First-principles data

Calculations on a configurationally random alloy of Ni₀.₆₂₅Zn₀.₃₇₅TiO₃ (R-3) with r2SCAN+U yield a mixing enthalpy ΔH_mix of 0.7 meV per atom, an interaction parameter of mixing Ω_mix of 0.014 eV per shared site and a spin magnetisation per atom of 0.00 Bohr magnetons per atom. Calculations on a random alloy of Ge0.938Rh0.062Se (Pnma) with r2SCAN+rVV10 (remark: The cell didn't keep the structure that is given, since its layers have bonded to each other (one Rh-Se contact between them has closed from 3.36 to 2.47 Å), so its values are those of a distorted form) yield a mixing enthalpy ΔH_mix of 25.6 meV per atom, an interaction parameter of mixing Ω_mix of 0.875 eV per shared site, a spin magnetisation per atom of 0.03 Bohr magnetons per atom, a ρ_calc of 5.56 g/cc and a V/V_Vegard − 1 of -1.4 %.